{"compound": "Ag2CuRu2", "space_group": "I4/mmm", "method": "DFT-PBEsol", "E_f [eV atom⁻¹]": 0.24}
{"compound": "HfSSe", "space_group": "P63mc, No. 186", "system": "-0.75% uniaxial deformation along [1-100]", "method": "DFT-HSE06", "calculated band gap E_g [eV]": 1.54}
{"compound": "MgZrPd2", "space_group": "P4/mmm, No. 123", "method": "RPA@r2SCAN", "relative energy E_rel (reference: Fm-3m structure) [meV/atom]": 32.78}
{"compound": "Hf2CrMn3", "space_group": "R-3m", "method": "DFT-PBEsol", "average volume per atom [Å³/atom]": 13.9}
{"compound": "C13H9NSe", "space_group": "P212121, No. 19", "system": "at 2 gigapascals", "method": "r2SCAN+D3(BJ)", "largest C–ligand distance in the first coordination shell [Å]": 1.444, "ΔV/V_0 [%]": -10.94}
{"compound": "IrCuO4", "space_group": "I41md", "method": "DFT-r2SCAN", "calculated band gap E_g [eV]": 0.00}
{"compound": "VCrB2", "space_group": "Amm2, No. 38", "system": "+2.25% (001) biaxial strain", "method": "PET-OMAD-S (machine-learned potential)", "average volume per atom [Å³/atom]": 8.8}
{"compound": "Cu3AsS4", "space_group": "Pmm2, No. 25", "method": "OFR2", "DOS within ~0.4 eV of E_F [states/eV per atom]": 0.498}